Calculations on H on O's site in alpha-Al2O3 (R-3c) (charge -2, 1 unpaired electron, H relaxed off the site, like an interstitial beside a vacancy) with GGA-PBEsol yield a distance from H to O (the 2nd nearest O among the neighbors of H and of its starting site) of 2.20 Å, a stretching force constant between H and O (the 2nd nearest O among the neighbors of H and of its starting site) of 2.9 eV/Å², a distance from H to O (the 3rd nearest O among the neighbors of H and of its starting site) of 2.30 Å, a stretching force constant between H and O (the 3rd nearest O among the neighbors of H and of its starting site) of 1.9 eV/Å², a distance from H to Al (the 3rd nearest Al among the neighbors of H and of its starting site) of 2.47 Å and a stretching force constant between H and Al (the 3rd nearest Al among the neighbors of H and of its starting site) of 0.1 eV/Å².